triclinic Ag1 H1 O7 P2 Zn1 (space group #2) by mBJ => electron effective mass 0.54 electron masses
brookite TiO2 (space group #61), uniaxially strained by +1.5% along [010] by DFT-PBE => electron effective mass 1.62 electron masses; vs measured: unstrained TiO2 (anatase, I41/amd): electron mass 1 m_e (smallest effective mass, slightly oxygen-deficient)